[DFT-r2SCAN] hexagonal LiRh3RuY (#186): mass density = 8.54 g/cm^3, cohesive energy per atom = 5.07 eV atom⁻¹, density of states at the Fermi energy = 0.777 per eV per atom
[DFT-r2SCAN] ScRhH3 (Pm-3m): mass density = 5.74 g/cm^3, energy relative to competing phases = 105 meV per atom, cohesive energy per atom = 3.82 eV atom⁻¹, density of states at the Fermi energy = 0.42 per eV per atom